Simulation summary

- C11b Ti₂Pd, (101) facet, 11.8 Å thick: r²SCAN+SOC E_vac − EF 3.24 eV
- ordered W₀.₇₅Mo₀.₂₅N (Pmn2₁), neutral Mo vacancy, vs. pure elements, 32 atoms/cell: GGA-PBEsol defect formation energy -1.69 eV